Simulation summary

crystal, space group, theory, result
CeCO3F, P-62m, DFT-r2SCAN, largest atomic moment 0.95 μB
BeNiSi, P-3m1, DFT-PBEsol, energy of formation -0.23 eV/atom